First-principles data

formula & symmetry & system & method & remark & result & expt. \\
\hline
tetragonal SrScPt2In & I-4m2 & neutral Pt vacancy (V_Pt), 25-atom supercell, referenced to the pure elements & DFT (r2SCAN) & - & defect formation energy 2.63 eV & - \\
SnGe2SeTe2 & Cm & (010) surface, 6.3 Å film & optB86b-vdW & - & electron affinity 4.42 eV & - \\
tetragonal Hf2TaSi2 & P4/mbm & - & rMS-RPBEl & - & density of states within about 0.2 eV of the Fermi level 0.366 states/eV per atom & - \\
YPdAs2 & P4/nmm & (100) surface, 12.0 Å film & TM & doubtful: it includes the strain energy of another functional's geometry & surface energy 1.28 J/m² & - \\
Hf2Cu2SnSiAs2 & P-4m2 & - & SevenNet-0 (machine-learned potential) & - & volume 17.2 Å³ per atom & - \\
monoclinic FeBi2F8 & C2/m & neutral F vacancy (V_F) (2-fold site), 33-atom supercell, referenced to the pure elements & DFT-PBEsol & - & defect formation energy 4.27 eV & - \\
monoclinic Y2FeRu3As2P2 & C2 & - & hybrid DFT (HSE06) & - & density of states within about 0.4 eV of the Fermi level 0.261 states/eV per atom; energy of mixing from YRu2AsP and YFe2AsP in the I4mm structure 11.31 meV/atom & - \\
tetragonal MgPt2Al & I4/mmm & In substitutional on Mg (In_Mg), 1 of 8 replaced & DFT (r2SCAN) & - & density of states within about 0.4 eV of the Fermi level 0.311 states/eV per atom & - \\
tetragonal GaAl3As4 & I-42m & neutral Ga-on-Al antisite defect (Ga_Al) (site 2 of 2), supercell of 32 atoms & WC & - & theoretical gap between filled and empty levels 1.306 eV & - \\
TiNi4Al5 & P4/mmm & - & MEAM (force field) & doubtful: it relaxed to a cell whose proportions differ from the given one's by over 8% & volume 12.9 Å³ per atom & - \\
Ga2Si2O7 & P21/c & (010) surface, 14.1 Å film & BEEF-vdW & - & theoretical smallest direct gap 2.922 eV & - \\
monoclinic Ca3Hf2ZrAs6 & C2/m & - & DFT (r2SCAN) & - & lattice constant a 6.837 Å; lattice constant b 11.84 Å; lattice constant c 7.152 Å & - \\
orthorhombic LaFeAl4 & Pmma & Pb substitutional on Al (Pb_Al) (next to 6 Al, 2 Fe and 4 La), 1 of 16 replaced & PET-OMAD-S (machine-learned potential) & - & substitution energy 0.44 eV & - \\
triclinic In2Sb2Se3Te3 & P1 & nanosheet, 2 ML & DFT (LDA) & doubtful & work function 5.32 eV & - \\
trigonal Ag8Cu & P-31m & - & SevenNet-l3i5 (machine-learned potential) & - & energy of formation 0.04 eV per atom & - \\
tetragonal AgBiF4 & I4_1md & (100)-oriented surface, 11.5 Å thick layer & hybrid DFT (HSE06) & doubtful: it includes the strain energy of another functional's geometry & surface energy 0.20 J/m² & - \\
Heusler ScPd2Sn & Fm-3m & (110) surface, 9.2 Å film & hybrid DFT (HSE06) & - & theoretical band gap 0.00 eV & bulk ScPd2Sn (BiF3 type, Fm-3m): band gap 0 eV (a metal, no gap) \\
trigonal ZrPt2Se4Te2 & P3m1 & neutral Zr vacancy (V_Zr), supercell of 36 atoms & r2SCAN+D3(BJ) & - & mean outward shift of the defect site's first shell of neighbours 0.068 Å; largest shift of a host atom 0.327 Å & - \\
tetragonal SiS2 & - & Fe substitutional on Si (Fe_Si), dopant: Fe, 25% & hybrid DFT (HSE06) & - & lattice constant a 5.703 Å; lattice constant c 8.494 Å; mean distance from the doped site to its 4 nearest neighbours 2.215 Å & - \\
tetragonal Hf2ZrAuN & P4/mmm & - & PET-OMat-S (machine-learned potential) & - & shear modulus (Hill average) 71.35 GPa; Young's modulus (Hill average) 187.4 GPa; energy of mixing from Hf3AuN and Zr3AuN in the Pm-3m structure -2.204 meV/atom; Poisson's ratio (Hill average) 0.314; longitudinal speed of sound in a polycrystal 4.553 km/s; transverse speed of sound in a polycrystal 2.373 km/s & - \\
MgAl2O4 spinel & Fd-3m & Y substitutional on Mg (Y_Mg), 1 of 8 replaced & hybrid DFT (HSE06) & - & theoretical widest gap near the Fermi level 6.603 eV; theoretical gap between filled and empty levels 0.000 eV & - \\
orthorhombic NiAu5Cu6 & Cmmm & (010)-oriented surface, 5.8 Å thick layer & HISS & doubtful & density of states within about 0.2 eV of the Fermi level 0.272 states/eV per atom & - \\
cubic MnRuIrGe & F-43m & - & hybrid DFT (HSE06) & doubtful: it includes the strain energy of another functional's geometry & energy of formation -0.46 eV per atom & - \\
tetragonal BaIr2Sn2 & I4/mmm & (100)-oriented surface, 4.4 Å thick layer & BEEF-vdW & - & work function 3.90 eV & - \\